Simulation summary

Crystal, Space group, Method, Result
Y4Al2O, I4/mmm, LDA, atomic volume 22.6 A^3/atom
Sc2InGaN4, R3m, PBEsol, min. optical phonon freq. at Γ (imag. as negative) 104.9 cm^-1; 300 K lattice thermal conductivity (LTC) transverse to the c axis 6.856 W/(m·K)